First-principles data

Task: estimate the DFT-r2SCAN result for interstitial Ar at the perfect 60° dislocation in silicon (Si) in Fd3̄m (Burgers vector 1/2⟨110⟩, line along ⟨110⟩, glide plane (111), core structure: glide set, with a 5/7 ring and its core atoms paired along the line, one defect per 15.4 Å of line).
Answer: Ar nearest-neighbour distance at the dislocation core (q = 0) 3.01 Å, Löwdin charge on Ar at the dislocation core in charge state 0 0.12 e, distance r from the core center, most stable site, charge state 0 0.3 Å and Voronoi excess volume, before segregation, of its most favourable core site at charge 0 4.3 %